Computed values

1. 4H-SiC, doped with 10^20.2 cm⁻³ Al, grown at 2200 °C with anion share 1: our DFT code (r²SCAN) decimal logarithm of the hole number density per cubic centimetre 19.77, decimal logarithm of the solubility in atoms per cubic centimetre 20.65, chemical potential excess over saturation -0.480 eV
2. WS2 with P impurities at 10^18.4 cm⁻³, grown at 650 °C under conditions corresponding to 0.3 on a scale from anion-poor (0) to anion-rich (1): VASP (PBEsol) decimal logarithm of the hole number density per cubic centimetre 17.86, chemical potential excess over saturation 0.0994 eV